Computed values

PdSn(10$\bar{1}$0) surface (P6$_3$/mmc, hexagonal), 14.1 Å thick; N12; computed E$_g$: 0.00 eV; vs measured: bulk PdSn (B31, Pnma): band gap = 0 eV (a metal, no gap)
HfV3C4 (R-3m), neutral Hf-on-V antisite (site 2 of 2), 32-atom cell; r2SCAN+SOC; mean density of states in a window of roughly ±0.4 eV centred on E$_F$: 0.423 states/eV per atom
CsYZnTe3 (Cmcm), Bi substituting for Y, 1 in 6; N12-SX; computed largest E$_g$ near the Fermi energy: 2.249 eV; computed gap between the highest occupied and lowest unoccupied levels: 2.249 eV
Sc$_4$TiAs$_5$, (100) slab, thickness ≈ 8 Å, indexed as {310} in the underlying cubic cell, Hf substituted for the outermost Sc; r²SCAN; vacuum work function: 4.00 eV
NbRu$_2$RhAl$_2$ (P4mm, tetragonal); GAM (remark: doubtful: it includes the strain energy of another functional's geometry); E$_{form}$: -0.66 eV per atom
Ti$_2$NbAl$_5$ (I4/mmm, tetragonal), gallium-on-aluminum substitution (next to 8 Al and 4 Nb), sublattice concentration 1/25; r²SCAN; cell parameter a: 3.932 Å; cell parameter along the c axis: 16.42 Å; mean dopant–neighbour distance over the 12 closest atoms: 2.842 Å; ΔV$_{atom}$/V$_{atom}$: -0.027 %
GaAl$_6$N$_3$P$_4$ (R3m, rhombohedral), neutral antisite phosphorus on the nitrogen sublattice (next to 3 Al and 1 Ga), supercell of 42 atoms; r²SCAN; average outward relaxation of the first-neighbor shell around the defect: 0.293 Å; maximum change in position of a host atom: 0.333 Å
V$_3$Rh$_5$ (Amm2, orthorhombic); r²SCAN; θ$_D$ from elastic constants: 464.3 K
PdAg4Sn, (100) film, about 9 Å thick (on the ordered crystal's own axes), with Au for the outermost Ag; TM (remark: doubtful); mean density of states in a window of roughly ±0.2 eV centred on E$_F$: 0.260 states/eV per atom
SrBPO5 (P3121), neutral H interstitial, 24-atom cell; optB88-vdW (remark: doubtful: differences from other cells or methods may come from unequal k-meshes, smearings or other settings); largest on-site spin moment: 0.351 μ_B
TaSi$_7$C$_8$ (Cm, monoclinic), neutral antisite tantalum on the silicon sublattice (site 7 of 7), pure-element reservoirs, 32-atom supercell; PET-OMAD-S (machine-learned potential); formation enthalpy: 2.47 eV
In$_2$TeS(1 1 0) surface (Pmn2$_1$, orthorhombic), 12.5 Å thick; PBEsol; average nearest-neighbor distance ⟨d$_{NN}$⟩: 2.611 Å; slab thickness between the outermost nuclei: 9.881 Å; minimum distance between any two atoms: 2.528 Å